Computed values

r2SCAN predicts that Ni8Si2P in Immm has a volume-normalised absorption cross-section of a small spherical particle in water over 400–700 nm of 20 μm²/μm³ and a volume-normalised absorption cross-section of a small spherical particle in water over 700–1350 nm of 4.6 μm²/μm³.

r2SCAN gives hexagonal HfTiSn in P-62m a volume-normalised absorption cross-section of a small spherical particle in water over 400–700 nm of 15 μm²/μm³ and a volume-normalised absorption cross-section of a small spherical particle in water over 700–1350 nm of 4.5 μm²/μm³.

r2SCAN gives Y3NiIr in C2/m a volume-normalised absorption cross-section of a small spherical particle in water over 400–700 nm of 17 μm²/μm³ and a volume-normalised absorption cross-section of a small spherical particle in water over 700–1350 nm of 6.0 μm²/μm³.

r2SCAN gives monoclinic La3Ga2Ge2 in C2/m a volume-normalised absorption cross-section of a small spherical particle in water over 400–700 nm of 15 μm²/μm³ and a volume-normalised absorption cross-section of a small spherical particle in water over 700–1350 nm of 5.7 μm²/μm³.